Calculated properties

DD-PBE0 on r2SCAN+rVV10 geometries gives Al-doped, O-deficient anatase TiO₂ (2 Al_Ti + 1 V_O in 16 f.u.) (minimum-energy configuration among those examined, no residual stress, sp. gr. P2/m) (remark: not checked against measurements; its symmetry isn't settled) a theoretical energy gap of 3.9 eV.

one-shot HSE06 on r2SCAN+rVV10 orbitals and geometries predicts that an M-phase (P21/c) ZrO₂ (001) film with 7 layers of metal ions and vacuum on both sides (nothing adsorbed on either face) (remark: this method missed its lab check; the k-mesh can miss a band edge) has an ionization energy (IE) from the bulk VBM to the mean vacuum level of the two faces of 8.34 eV.

ωB97X-D3(BJ) predicts that gaseous Zr(vinyl)Cl3 (name: trichloro(vinyl)zirconium) has a net atomic charge of zirconium in the Hirshfeld scheme of 0.62 e, a net charge on the vinyl ligand from Hirshfeld population analysis of -0.07 e, an algebraically smallest Hirshfeld charge of an individual chlorine atom of -0.19 e and a most positive Hirshfeld charge on a single Cl atom of -0.17 e.

PBEsol (partly with r2SCAN force constants) + T-matrix and Boltzmann transport gives magnesium at the gallium position in ZnInGaO₄ (R3m, No. 160) (ordered host, defect charge -1, defect density 1E20/cm³, carrier scattering of phonons omitted, direction-averaged) (remark: the same calculation in r2SCAN missed its lab check on dopants that give free carriers; the defect's scattering is probably a little low; the real, disordered material conducts heat much less well) a phonon thermal conductivity at 200 K of 38.2 W/mK, a phonon thermal conductivity at 400 K of 15.7 W/mK and a phonon thermal conductivity at 600 K of 9.80 W/mK.

r2SCAN meta-GGA predicts that wurtzite AlN with 12.5% Zn and 12.5% Ge on the cation sublattice (fully relaxed, single Al₃₆Zn₆Ge₆N₄₈ SQS) has a clamped static relative permittivity perpendicular to the c axis of 8.53 and a κ_33 (static, fixed strain) of 9.80.

r2SCAN meta-GGA predicts that the germanium-magnesium pair (Ge_Si–Mg_Si) in alpha-quartz SiO₂ (charge state -2) (remark: such values missed their lab check) has an initial-state chemical shift of the oxygen 1s binding energy, referenced to the perfect lattice, for the atom with the higher value of 2 distinct kinds lying 3.1 Å from the centre of the defect of -1.64 eV, an initial-state Si 2p core-level binding-energy shift relative to the perfect crystal (single atom 3.5 Å from the defect center, lower value of the 2 inequivalent sites at that distance) of -2.50 eV, an initial-state chemical shift of the silicon 2p binding energy, referenced to the perfect lattice, for the atom with the higher value of 2 distinct kinds lying 3.5 Å from the centre of the defect of -1.45 eV, a defect-induced change in the 1s binding energy of one oxygen atom 3.7 Å from the center of the defect (initial-state model, relative to the perfect crystal) of -1.75 eV, a defect-induced change in the 2p binding energy of one silicon atom 3.8 Å from the center of the defect (initial-state model, relative to the perfect crystal) of -2.49 eV and a defect-induced change in the 2p binding energy of one silicon atom 3.9 Å from the center of the defect (initial-state model, relative to the perfect crystal) of -1.36 eV.

HSE06 hybrid DFT gives a regular C-C bond with added 2 H near the interface of SiO2 on the polar faces of 4H-SiC (model 4) (depth 1.1 Å in the 4H-SiC, SiO₂ on Si-face (0001), interface 1) (remark: one site in one model; the defect moves or rebonds away from this site; this method missed its lab check) a +2/0 CTL referenced to the 4H-SiC VBM of 0.42 eV.

r2SCAN + spin-orbit coupling gives SrPdTl2 (Cmcm) (r2SCAN structure, axes a < c < b) a product of bulk resistivity and electron mean free path for current along a, with constant mean free path of 13.8 ×10⁻¹⁶ Ω m², a b-axis ρ₀λ figure of merit in the constant-mean-free-path approximation of 26.6 ×10⁻¹⁶ Ω m², a ρ₀λ product along c (constant mean free path approximation) of 23.4 ×10⁻¹⁶ Ω m² and a resistivity scaling figure of merit ρλ (constant-λ approximation, from orientation-averaged σ) of 19.6 ×10⁻¹⁶ Ω m².

transition-state theory on ωB97M-V//r2SCAN+rVV10 gives the reaction Ru(tmm)(CO)3 → Ru(tmm)(CO)2* + CO (Ru(tmm)(CO)3 = tricarbonyl(trimethylenemethane)ruthenium) at a full inhibitor layer of methanesulfonic acid (bound by MeSO3H + NH2* → CH3SO3* + NH3; 3.4 per nm²), less one molecule per cell, on a-Si₃N₄ slab terminated by NH₂ (4.3 nm⁻²) and NH (4.3 nm⁻²) (10 Pa gas pressure, 1.16 nm² cell) (remark: not checked against measurements; an unconfirmed saddle; its edge-sharing tetrahedra may be unusually reactive; one patch of a glass that a learned potential made; the slab has a lower form; with estimated vibrations) a log10 of the net rate per site in s⁻¹ at 150 °C, ignoring competing reactions of -13.4, a log10 of the net rate per site in s⁻¹ at 250 °C, ignoring competing reactions of -10.9 and a log10 of the net rate per site in s⁻¹ at 350 °C, ignoring competing reactions of -9.2.

RPBE//rev-vdW-DF2 gives SiF₂* on Ni/Si-terminated NiSi(111) (remark: the same calculation in rev-vdW-DF2 missed its lab check; some starts fell apart, so it may be short-lived) a binding energy to the surface (negative if bound) of -1.73 eV and a formation energy w.r.t. HF(g) + SiH₄(g) + H₂(g) of -2.61 eV.

r2SCAN+rVV10//rev-vdW-DF2 predicts that the reaction cyclo[C(C(CH2)(CH3))CHCHC(CH3)CHCH]* → cyclo[C(C(CH2)2)CHCHC(CH3)CHCH]* + H* on Ru(10-15) (remark: the same calculation in rev-vdW-DF2 missed its lab check) has a reaction barrier measured from the adsorbed reactant of 0.37 eV and a saddle-point energy with respect to the gaseous reactant of -4.19 eV.

r2SCAN meta-GGA predicts that polar orthorhombic HfO₂ (space group 29) with a cation-site Ce fraction of 6.25% (Hf₃₀Ce₂O₆₄ SQS (one configuration), (001) film, in-plane strain -3% biaxial, single domain, long axis labelled 1, polarization axis labelled 3 with its sense taken from the fluorite parent) (remark: not checked against measurements) has a stiffness matrix element C11 of 477 GPa, a stiffness matrix element C22 of 418 GPa, a stiffness matrix element C33 of 447 GPa, a stiffness matrix element C23 of 168 GPa, a stiffness matrix element C13 of 154 GPa and a stiffness matrix element C12 of 218 GPa.

LAK + Landauer transport gives the fcc Cu(111) / D513 Pd2Al3(11-20) junction (bottom-up sequence, lattice matching 20:3 (surface cells), largest strain 1.1%, in-plane rotation of close-packed rows 13° per successive crystal) (remark: the same calculation in r2SCAN missed its lab check on sharp joins of pure metals; an idealized interface) a RA product of 0.698 fΩ m², an electron reflection coefficient R (mean), bottom Cu side incidence of 56.7 %, a mean electron reflection probability for incidence from the upper Pd₂Al₃ of 10.4 % and an area-normalized Landauer conductance of 0.4802 ×10¹⁵ S/m².

rev-vdW-DF2//r2SCAN+rVV10 predicts that the reaction O(surface) + F2(g) → 2 F(surface) + 1/2 O2(g) on reconstructed clean β-Ga₂O₃(010) surface after replacement of 5.1 O atoms per nm² with 2 F each (1.37 nm^2 surface supercell) (remark: not checked against measurements; a rebuilt layer, which a real surface needn't reach) has an average ΔE of reaction over the coverage range from zero to the present coverage of -4.83 eV.

ωB97M-V/C-PCM//B3LYP-D4 predicts that the aqueous etch step in which water, assisted by HF, cleaves the Si-Si bond of the Si cluster model SiH₂(SiH₃)-SiH₃ (microsolvated by 3 additional H2O, c(etchant) = 1 mol/L, direct path without an adduct) (remark: this method missed its lab check; the change with temperature is unreliable) has a per-bond log10 TST rate (rate in s⁻¹) for 1 M etchant at T = 80 °C of -10.3.

LAK on r2SCAN geometries gives an O atom (bonded to 3 In and 1 Ga; 2.90 Å from the defect) at an O vacancy holding one H (charge -1; as H on metal; the missing O was bonded to 3 In and 1 Zn; nearest metals Ga at 1.6 Å, In at 1.7 Å, In at 2.4 Å, Zn at 3.0 Å and In at 3.6 Å) in amorphous InGaZnO_x (In/Ga/Zn molar ratio 2/1/1) (remark: such values missed their lab check; a learned potential made the glass; metals trap two of the electrons, and in HSE06 such forms are almost never as stable as charge +1) a C_Q(¹⁷O) of 2.47 MHz.